Calculated properties

r2SCAN+rVV10 predicts that the reaction O-Co(C5H5)* + iPrOH → O-Co(OiPr)* + CpH (co-reactant's ligand exchange; following O-H* + CoCp2 → O-Co(C5H5)* + CpH; the grafted Co is bonded to one O and one OH of the surface) on α-cristobalite SiO2(101) with 4.9 Q3 silanols (single Si-OH) per nm² (1.63 nm² cell) (remark: not checked against measurements; a second program differs on some of this step's energies; the reference surface isn't in its lowest form; the reference surface relaxed to a lower form) has a reaction energy from separated reactants to separated products of 0.45 eV, a ΔE_rxn from the separated reactants to the adsorbed products, prior to desorption of -0.43 eV and an energy of desorption of the gaseous product of 0.88 eV.

PBE0-D3(BJ) on r2SCAN+rVV10 geometries gives the reaction Ti-O + CH3OH → Ti-OCH3 + H-O of one molecule with one Ti-O bond in TiO2 in the amorphous state (at one 1.96 Å bond picked as typical, with the attacked Ti bonded to 6 O, and the leaving O to 3 Ti at angles of 99° and 102° to the bond) (remark: the same calculation in r2SCAN+rVV10 missed its lab check on reaction energies; a learned potential made the glass; other bonds change too; the search is unsure in glasses with a metal; the attacked bond doesn't fully break) an E(product) − E(empty glass) − E(free molecule) of 2.82 eV.

r2SCAN on r2SCAN+rVV10 geometries gives the reaction Ge-Se + H2O → Ge-OH + H-Se of one molecule with one Ge-Se bond in GeSe in the amorphous state (at one 2.4 Å bond picked for a low product, with the attacked Ge bonded to 4 Se, and the leaving Se to 2 Ge at an angle of 94° to the bond) (remark: the same calculation in r2SCAN+rVV10 missed its lab check on reaction energies; a learned potential made the glass) an E(product) − E(empty glass) − E(free molecule) of 0.09 eV.

rev-vdW-DF2 predicts that the dissociation step *CHCCHCHCCH2C → *CHCCHCHC + *CH2C on the (100) facet of Ir (remark: not checked against measurements) has a surface reaction energy ΔE, each adsorbate in its own cell of 0.19 eV.

r2SCAN+rVV10 gives the reaction CoCp2 → Co(C5H5)* + C5H5* (dissociative adsorption) on clean (100) surface of TiN (1.16 nm² cell) (remark: not checked against measurements) a reaction energy relative to the separated reactants of -1.97 eV and a reaction energy ΔE, separated reactants → product, at the most favorable site found of -2.70 eV.

rev-vdW-DF2 gives the reaction CCCC(CF2)O* → CCCC(CF)O* + F* on Al/Cu-terminated η2-CuAl(001) (axes b < c < a) (remark: not checked against measurements; the surface itself rearranges) a surface reaction energy ΔE, each adsorbate in its own cell of -1.60 eV.

rev-vdW-DF2 predicts that the reaction SiH2Cl* → SiH2* + Cl* on Sc/Si-terminated ScSi(010) (axes c < a < b) (remark: not checked against measurements) has a surface reaction energy ΔE, each adsorbate in its own cell of -1.11 eV.

RPBE//rev-vdW-DF2 gives cyclo[C(CH3)(SiCl)CHCHCHCH](ads) → MeCp(ads) + SiCl(ads) on ZrSi2(021) with Si termination (c < a < b setting) (remark: not checked against measurements) a surface reaction energy ΔE, each adsorbate in its own cell of -0.99 eV.

rev-vdW-DF2 gives the reaction SiCl4* → SiCl3* + Cl* on Si-terminated Mo3Si(110) precovered with 11.8 N per nm² (1.35 nm² cell) (remark: not checked against measurements; the surface itself rearranges; the layer rearranges into a lower form than its reference; the layer rearranges into a higher form than its reference, and a lower one may exist; the layer has a lower arrangement that the search missed; may include a further rebuilding of the surface) a surface reaction energy ΔE, each adsorbate in its own cell of -1.79 eV.

RPBE//rev-vdW-DF2 predicts that the reaction Cu(acac)2* → Cu(acac)* + acac* on Al/Cu-terminated θ-CuAl2(101) (acac: acetylacetonate) (remark: this method puts whole depositions too far uphill) has a surface reaction energy ΔE, each adsorbate in its own cell of -0.81 eV.

r2SCAN+rVV10//rev-vdW-DF2 predicts that the surface reaction NH2* + O* ⟶ NH* + OH* on the Al/Ru-terminated RuAl(110) slab (remark: not checked against measurements; the slab's lower magnetic state isn't used) has a surface reaction energy ΔE, each adsorbate in its own cell of 0.10 eV.

optB88-vdW//rev-vdW-DF2 gives the reaction AlH(MeCp)* → AlH* + (MeCp)* on Al-terminated D023-ZrAl3(110) (remark: this method puts whole depositions too far uphill) a surface reaction energy ΔE, each adsorbate in its own cell of 0.23 eV.

HSE06-D3(BJ)//r2SCAN+rVV10 gives the reaction O-H* + O-Al(iBu)2* → (O)2Al(iBu)* + isobutane (later ligand exchange; following O-H* + Al(iBu)3 → O-Al(iBu)2* + isobutane; the grafted Al is bonded to one O and one OH of the surface) on hydroxylated Al2O3(0001) of the α phase, with 15.3 bridging OH groups per nm² (1.37 nm² cell) (remark: not checked against measurements) an energy of the separated products relative to the initial state of 0.41 eV, a ΔE_rxn to the separated products at the best site found of -1.44 eV, a reaction energy to the adsorbed products, before desorption of -0.05 eV and a volatile by-product desorption energy of 0.46 eV.

r2SCAN+rVV10 gives the ligand transfer F* + SiCl4 → Cl* + SiFCl3, which hands Cl to the added Ga atom (originally bonded to 6 F) on GaF3(01-12) with one added GaF3 unit (2.01 nm² cell) (remark: not checked against measurements; the product has a lower form) a reaction energy from the separated reactants to the separated products of -0.53 eV.

RPBE//r2SCAN+rVV10 gives the etch step (*C)3CH + OH(g) → (*C)3C• + H2O(g) (OH• taking H) on H-saturated diamond(111) surface with each top C bearing one H (0.88 nm² cell) (remark: not checked against measurements) a reaction energy from the separated reactants to the separated products of -1.00 eV, a ΔE_rxn (separated reactants → adsorbed products, before desorption) of -1.06 eV and a ΔE_des of the gaseous product of 0.06 eV.

rev-vdW-DF2//r2SCAN+rVV10 predicts that the etch step H(g) → H (on the site's neighbour Ge), with the surface's Ge-Ge parted (the first reaction of H• near the Ge-Ge back bond of (*Ge)(*Si)GeH2; once the site has reacted with 1 H2) on H/Si0.5Ge0.5(100)-(2×1) at a coverage of one H on each dimer atom (near the site: one Ge that starts bonded to Si at 2.39, Ge at 2.43, Ge at 2.44 and Ge at 2.45 Å, 1.22 nm² cell) (remark: not checked against measurements; one random arrangement of the alloy) has a reaction energy from separated reactants to product of -1.02 eV.